Computed values

compound  case  functional  remark  ¹⁷O a_iso [MHz]  smallest-magnitude principal value of the ¹⁷O hyperfine tensor [MHz]  principal value of A(¹⁷O) with the second-largest magnitude [MHz]  largest-magnitude ¹⁷O A-tensor principal component [MHz]
InGaZnO4 in a low-density amorphous state at 4.75 g/cm³  O atom (neighbours Ga at 1.84 Å (which has 4 O), Ga at 1.88 Å (3 O), In at 2.16 Å (5 O); 2.53 Å from the defect) at an O vacancy holding one H (charge 0; as H on metal; the missing O was bonded to 2 In and 1 Ga; nearest metals Ga at 1.8 Å, In at 2.2 Å, In at 2.4 Å, Ga at 3.3 Å and Zn at 3.3 Å)  HSE06 on r²SCAN geometries  not checked against measurements; a learned potential made the glass; it may ionize in a larger cell; this form is never the stable one in HSE06  -199  -188  -190  -220